First-principles data

formula, symmetry, case, functional, remark, result
anatase TiO₂, I4₁/amd, "interstitial silver (Agᵢ) diffusion, doubly positive, unpaired electrons: 1", DFT-HSE06, -, E_mig for 3D diffusion 1.01 eV
orthorhombic Ca₃InP₃, Pnma, indium-site vacancy (V(In)), r²SCAN with HSE06 band edges, further charges may be stable, number of singly occupied orbitals in the +3 charge state 0.00; number of singly occupied orbitals in the +1 charge state 0.00; number of singly occupied orbitals in the -2 charge state 1; number of singly occupied orbitals in the -3 charge state 0.00
monoclinic Sr₂TaN₃, C2/c, "samarium substitutional on strontium (Sm(Sr)), 8f site at (0.23, 0.12, 0.42), most favorable growth conditions for the defect", r²SCAN with HSE06 band edges, -, midgap formation energy -0.33 eV
cubic BaSnO3, Pm-3m, "neutral O vacancy, O-rich", DFT-r2SCAN, -, ΔEf without atomic relaxation 4.45 eV; change in total magnetic moment 0.0 μB
monoclinic BaCo₃O₆(101̄), C2/m, "top layer 3 O, then BaCo₃", r²SCAN+U, -, "O surface-atom displacement along the outward normal, referenced to the slab center -0.03 Å"
orthorhombic Nb₃SiC(130), Cmcm, "top layer Si, then Nb", DFT-r2SCAN, -, E_surf 1.9 J m-2
trigonal BiTiSbO₆(0001), P3̄1c, "top layer a half layer of Bi, then 3 O", DFT-r2SCAN, -, E_surf 0.6 J m-2
tetragonal La₃Ni₄P₄O₂(001), I4/mmm, "top layer a half layer of O, then La", DFT-r2SCAN, -, vacuum work function 5.0 eV
tetragonal BaSr₂AlO₄F, I4/mcm, fluorine-site vacancy (V(F)), r²SCAN with HSE06 band edges, -, (1+/0) CTL above the VBM 3.20 eV; (1+/0) CTL below the CBM 2.92 eV; (0/1-) CTL above the VBM 4.77 eV; (0/1-) CTL below the CBM 1.35 eV
cubic Y2O3, Ia-3, Ge on Y's site next to interstitial H, DFT-HSE06, -, (2+/0) CTL above the VBM 3.22 eV; (2+/0) CTL below the CBM 2.43 eV; (0/2-) CTL above the VBM 4.13 eV; (0/2-) CTL below the CBM 1.53 eV
trigonal BaCaMgF₆(101̄1), P3̄1c, "top layer F, then F and Ca, from the bulk band edges", DFT-r2SCAN, -, valence band maximum below the vacuum level 8.2 eV
tetragonal Sc₆MgIn(001), P4/mmm, "top layer ScMg, then 2 Sc and, on the other side, top layer 2 Sc, then ScIn", DFT-r2SCAN, -, mean surface excess energy per unit area 1.14 J m-2; average tensile surface stress (τ11 + τ22)/2 0.4 N/m